Simulation summary

r2SCAN gives SrCdZn2Sn (space group Imm2) an electrical resistivity at 300 K of 23.3 micro-ohm cm.
r2SCAN gives germanium carbide (space group P-6m2) (-1% biaxial strain in the (0001) plane) (remark: without LO-TO splitting) a highest optical phonon frequency at Γ of 910 cm^-1.
r2SCAN+D3(BJ) predicts that Zr3SSe5 (space group P3m1) (remark: without LO-TO splitting) has a highest optical phonon frequency at Γ of 316 cm^-1.
PET-OMat-S (machine-learned potential) predicts that MnHfF6 (space group Fm-3m) (remark: without LO-TO splitting) has a highest optical phonon frequency at Γ of 637 cm^-1.
rVV10 predicts that Tl3TeBr (space group C2/m) has a calculated minimum direct band gap of 0.626 eV.
HSE06 predicts that Ba3Hf2TiP6 (space group C2/m) has a near-Fermi-level density of states (DOS, window half-width ≈ 0.4 eV) of 0.121 states/eV per atom, a max. Γ phonon freq. (computed cell) of 324.0 cm^-1 and an energy of mixing ΔE_mix (reference states: BaTiP2 and BaHfP2, both in space group R-3m) of 9.493 meV per atom.
PBEsol gives Ag2PbI4 (space group C2/m) an electron effective mass of 0.33 m₀.
PBEsol gives K2PbGeBr6 (space group R3) (at 6 GPa) (remark: without LO-TO splitting) a highest optical phonon frequency at Γ of 202 cm^-1.
r2SCAN gives dicobalt boride (space group I4/mcm) a lowest ω_opt(Γ) (< 0 if imaginary) of 151.2 cm^-1.
r2SCAN gives NaAuBaTeSe (space group P2) (-0.8% uniaxial strain along [010]) a lowest ω_opt(Γ) (< 0 if imaginary) of 36.85 cm^-1, a mean electronic dielectric constant ε_∞ of 5.383 and a mean long-wavelength refractive index of 2.320.
r2SCAN+rVV10 predicts that SnGeSi (space group C2/m) has a calculated minimum direct band gap of 0.545 eV.
PET-OMat-S (machine-learned potential) predicts that niobium trialuminide (space group P63/mmc) has an enthalpy of formation of -0.26 eV atom⁻¹. In the lab, NbAl3 (I4/mmm) shows a formation enthalpy of -28.4 kcal/mol (298 K).
PBEsol gives Rh2AuZn3 (space group Cmmm) an enthalpy of formation of -0.39 eV atom⁻¹.
HISS predicts that AgBa2TlI6 (space group R3) has a calculated minimum direct band gap of 4.212 eV.
HSE06 predicts that B2NAs (space group P-4m2) (at 7.5 GPa) has a calculated band gap of 0.85 eV.
r2SCAN+SOC predicts that Ta2P3 (space group P-6m2) (on the lattice of Mo2P3) has a near-Fermi-level density of states (DOS, window half-width ≈ 0.2 eV) of 0.560 states/eV per atom.
Stillinger-Weber (force field) predicts that CdHg3S3Te (space group R3m) has an elastic stiffness constant C44 of 21.33 GPa, a max. Γ phonon freq. (computed cell) of 346.9 cm^-1, a Poisson's ratio ν_H in the Hill approximation of 0.324, a polycrystalline longitudinal sound velocity of 3.551 km/s, a speed of sound (shear waves, polycrystal) of 1.814 km/s and an elastic Debye temperature θ_D of 201.6 K.
HSE06 predicts that CdSb2 (space group I4122) (-1.5% biaxial strain in the (110) plane) has a calculated minimum direct band gap of 0.682 eV.
SCAN gives Na2CdGeS4 (space group I-4) an enthalpy of formation of -0.93 eV atom⁻¹.
PBEsol predicts that CsTlO2 (space group R-3m) (-2.25% biaxial strain in the (0001) plane, other dimensions held) has a strain-induced change in total energy of 12.90 meV per atom and a mean in-plane stress (negative in compression) of -5.070 GPa.
r2SCAN gives LaYPdZn (space group F-43m) a volume per atom of 23.9 Å³/atom.
WC gives ordered Cs1.5KLi0.5Sb (space group R-3m) a calculated band gap of 0.92 eV.
r2SCAN predicts that NbCo3Al2 (space group P4/mmm) (at 5 GPa) has a volume per atom of 11.9 Å³/atom.
PET-OMat-S (machine-learned potential) predicts that HgP2 (space group Pna21) has an incompressibility of 54 GPa.